BaCuScS3 [Cmcm] | derived from AMSET without the carriers' screening of phonons (r²SCAN's bands fitted to HSE06's, with spin-orbit coupling), and from the phonons' Boltzmann equation (r²SCAN) | maximum n-type thermoelectric figure of merit at 900 K (κ_L scaled from 300 K) 0.32
PdAg2O3 [Cm], temperature: 300 | derived from AMSET without the carriers' screening of phonons (r²SCAN's bands fitted to HSE06's, with spin-orbit coupling), and from the phonons' Boltzmann equation (r²SCAN) | maximum n-type thermoelectric figure of merit at 900 K (κ_L scaled from 300 K) 1.51
SnInBiGeTe6 [P-3], temperature: 900, bands: hse06, carriers: electrons, doping: 19 | derived from AMSET without the carriers' screening of phonons (r²SCAN's bands fitted to HSE06's, with spin-orbit coupling), and from the phonons' Boltzmann equation (r²SCAN+rVV10) | maximum n-type thermoelectric figure of merit at 900 K (κ_L scaled from 300 K) 1.46
Cu2CdO4 [I41/a], temperature: 300 | derived from AMSET without the carriers' screening of phonons (r²SCAN's bands fitted to HSE06's, with spin-orbit coupling), and from the phonons' Boltzmann equation (r²SCAN) | maximum n-type thermoelectric figure of merit at 900 K (κ_L scaled from 300 K) 0.37
Ga12HgCs4Sb6P4 [I-43m], temperature: 900, bands: hse06, carriers: electrons, doping: 19 | derived from AMSET without the carriers' screening of phonons (r²SCAN's bands fitted to HSE06's, with spin-orbit coupling), and from the phonons' Boltzmann equation (r²SCAN) | maximum n-type thermoelectric figure of merit at 900 K (κ_L scaled from 300 K) 2.23
SnWO4 [Pnna], temperature: 300 | derived from AMSET without the carriers' screening of phonons (r²SCAN's bands fitted to HSE06's, with spin-orbit coupling), and from the phonons' Boltzmann equation (r²SCAN) | maximum n-type thermoelectric figure of merit at 900 K (κ_L scaled from 300 K) 0.28
Pd3SnO8 [P2] | derived from AMSET without the carriers' screening of phonons (r²SCAN's bands fitted to HSE06's, with spin-orbit coupling), and from the phonons' Boltzmann equation (r²SCAN) | maximum n-type thermoelectric figure of merit at 900 K (κ_L scaled from 300 K) 0.2
Y2GeI2 [R-3m], temperature: 300 | derived from AMSET without the carriers' screening of phonons (r²SCAN's bands fitted to HSE06's, with spin-orbit coupling), and from the phonons' Boltzmann equation (r²SCAN+D4) | maximum n-type thermoelectric figure of merit at 900 K (κ_L scaled from 300 K) 1.11
MgAg2SiTe4 [I-4], temperature: 300 | derived from AMSET without the carriers' screening of phonons (r²SCAN's bands fitted to HSE06's, with spin-orbit coupling), and from the phonons' Boltzmann equation (r²SCAN+rVV10) | maximum n-type thermoelectric figure of merit at 900 K (κ_L scaled from 300 K) 1.91
PbSn3Se4 [P21/m] | derived from AMSET without the carriers' screening of phonons (r²SCAN's bands fitted to HSE06's, with spin-orbit coupling), and from the phonons' Boltzmann equation (r²SCAN+rVV10) | maximum n-type thermoelectric figure of merit at 900 K (κ_L scaled from 300 K) 1.69
Pd3TeO6 [C2/m], temperature: 300 | derived from AMSET without the carriers' screening of phonons (r²SCAN's bands fitted to HSE06's, with spin-orbit coupling), and from the phonons' Boltzmann equation (r²SCAN) | maximum n-type thermoelectric figure of merit at 900 K (κ_L scaled from 300 K) 0.15
β-GaAgO2 | derived from AMSET without the carriers' screening of phonons (r²SCAN's bands fitted to HSE06's, with spin-orbit coupling), and from the phonons' Boltzmann equation (r²SCAN) | maximum n-type thermoelectric figure of merit at 900 K (κ_L scaled from 300 K) 0.43
BiMg3Sb5 [I212121], temperature: 300 | derived from AMSET without the carriers' screening of phonons (r²SCAN's bands fitted to HSE06's, with spin-orbit coupling), and from the phonons' Boltzmann equation (r²SCAN+rVV10) | maximum n-type thermoelectric figure of merit at 900 K (κ_L scaled from 300 K) 3.07
ZnRh2O4 [Fd-3m], temperature: 300 | derived from AMSET without the carriers' screening of phonons (r²SCAN's bands fitted to HSE06's, with spin-orbit coupling), and from the phonons' Boltzmann equation (r²SCAN) | maximum n-type thermoelectric figure of merit at 900 K (κ_L scaled from 300 K) 0.15